With SevenNet-l3i5 (machine-learned potential), we obtain for Al2InGaTe3Se (space group Immm) a Voigt–Reuss–Hill shear modulus of 25.49 GPa, an isotropic Young's modulus in the Voigt–Reuss–Hill (VRH) scheme of 63.42 GPa, a frequency of the highest optical mode at Γ in the computed cell of 156.0 1/cm, a ν$_H$ of 0.244, a polycrystalline longitudinal sound velocity of 3.649 km s⁻¹ and a v$_t$ (polycrystal) of 2.123 km s⁻¹. Calculations on ordered Hg$_{0.125}$Zn$_{0.875}$Se (space group Pm) with SevenNet-l3i5 (machine-learned potential) yield a Voigt–Reuss–Hill shear modulus of 19.32 GPa, an isotropic Young's modulus in the Voigt–Reuss–Hill (VRH) scheme of 51.79 GPa and a frequency of the highest optical mode at Γ in the computed cell of 208.6 1/cm. With PET-MAD-S 1.6 (machine-learned potential), we obtain for Ag3 Zn7 (space group P3m1) a Voigt–Reuss–Hill shear modulus of 39.21 GPa, an isotropic Young's modulus in the Voigt–Reuss–Hill (VRH) scheme of 102.2 GPa, a C$_{11}$ of 129.3 GPa, a C$_{12}$ of 65.33 GPa, a C$_{13}$ of 57.49 GPa and a C$_{33}$ of 162.7 GPa. Calculations on Hf1 N2 W1 (space group P$\bar{6}$m2) with MACE-MPA-0 (machine-learned potential) yield a Voigt–Reuss–Hill shear modulus of 94.32 GPa, an isotropic Young's modulus in the Voigt–Reuss–Hill (VRH) scheme of 242.9 GPa, a C$_{11}$ of 317.1 GPa, a C$_{12}$ of 117.7 GPa, a C$_{13}$ of 121.0 GPa and a C$_{33}$ of 364.0 GPa. With PET-OMat-S (machine-learned potential), we obtain for ordered Al$_{0.75}$Ga$_{0.25}$Sb$_{0.25}$As$_{0.75}$ (space group R3m) a Voigt–Reuss–Hill shear modulus of 36.14 GPa, an isotropic Young's modulus in the Voigt–Reuss–Hill (VRH) scheme of 90.12 GPa, a frequency of the highest optical mode at Γ in the computed cell of 357.4 1/cm, an alloy formation enthalpy from the P$\bar{4}$3m parent compounds Al$_4$SbAs$_3$ and Ga$_4$SbAs$_3$ of 0.727 meV atom⁻¹, a ν$_H$ of 0.247 and an empirical-model Hv of 5.457 GPa. With MACE-MPA-0 (machine-learned potential), we obtain for Al4 As1 Bi3 O12 (space group R3m) a Voigt–Reuss–Hill shear modulus of 36.18 GPa, an isotropic Young's modulus in the Voigt–Reuss–Hill (VRH) scheme of 97.92 GPa, a C$_{11}$ of 261.4 GPa, a C$_{12}$ of 95.23 GPa, a C$_{13}$ of 23.33 GPa and a C$_{33}$ of 214.9 GPa. With Stillinger-Weber (force field), we obtain for Hg2 S2 Te1 Zn1 (space group Imm2) a Voigt–Reuss–Hill shear modulus of 24.15 GPa, an isotropic Young's modulus in the Voigt–Reuss–Hill (VRH) scheme of 64.57 GPa, a frequency of the highest optical mode at Γ in the computed cell of 414.1 1/cm, an alloy formation enthalpy from the Imm2 parent compounds Hg$_2$ZnTe$_3$ and Hg$_2$ZnS$_3$ of 19.93 meV atom⁻¹, a ν$_H$ of 0.337 and a polycrystalline longitudinal sound velocity of 3.743 km s⁻¹. With MACE-MPA-0 (machine-learned potential), we obtain for Al1 As1 Ti2 (space group Imm2) a Voigt–Reuss–Hill shear modulus of 48.87 GPa, an isotropic Young's modulus in the Voigt–Reuss–Hill (VRH) scheme of 131.1 GPa, a ν$_H$ of 0.341, a polycrystalline longitudinal sound velocity of 6.371 km s⁻¹, a v$_t$ (polycrystal) of 3.131 km s⁻¹ and a Debye temperature (elastic) of 411.5 K. Calculations on Br1 I2 Na3 (space group P$\bar{6}$m2) with PET-OMat-S (machine-learned potential) yield a Voigt–Reuss–Hill shear modulus of 6.94 GPa, an isotropic Young's modulus in the Voigt–Reuss–Hill (VRH) scheme of 18.19 GPa, a C$_{11}$ of 26.61 GPa, a C$_{12}$ of 11.40 GPa, a C$_{13}$ of 8.08 GPa and a C$_{33}$ of 36.46 GPa. With PET-OMat-S (machine-learned potential), we obtain for Co9 Ta2 Ti1 (space group Cmmm) a Voigt–Reuss–Hill shear modulus of 112.3 GPa and an isotropic Young's modulus in the Voigt–Reuss–Hill (VRH) scheme of 287.9 GPa. With GGA-PBE, we obtain for Cl6 Co1 Cs2 Ni1 (space group P$\bar{3}$m1) a Voigt–Reuss–Hill shear modulus of 7.08 GPa, an isotropic Young's modulus in the Voigt–Reuss–Hill (VRH) scheme of 18.30 GPa, a frequency of the highest optical mode at Γ in the computed cell of 250.8 1/cm, a maximum atom-resolved spin moment of 2.499 μ_B and an alloy formation enthalpy from the P63/mmc parent compounds CsNiCl$_3$ and CsCoCl$_3$ of -1.875 meV atom⁻¹. Calculations on Al5 As5 Ga1 Sb1 (space group Pm) with SevenNet-l3i5 (machine-learned potential) yield a Voigt–Reuss–Hill shear modulus of 29.06 GPa, an isotropic Young's modulus in the Voigt–Reuss–Hill (VRH) scheme of 75.15 GPa, a frequency of the highest optical mode at Γ in the computed cell of 353.8 1/cm, an alloy formation enthalpy from the Pm parent compounds GaAl$_5$Sb$_6$ and GaAl$_5$As$_6$ of 20.41 meV atom⁻¹, a ν$_H$ of 0.293 and an empirical-model Hv of 4.388 GPa.